Computed values

Formula  Symmetry  Theory  E_form [eV atom⁻¹]
CaWSe4  P2/c  r²SCAN  -0.83